r2SCAN gives Sr<sub>4</sub>Ag<sub>2</sub>O (I4/mmm, No. 139) an absorption of a small sphere in water (400 to 700 nm) of 45 μm²/μm³ and an absorption of a small sphere in water (700 to 1350 nm) of 8.6 μm²/μm³.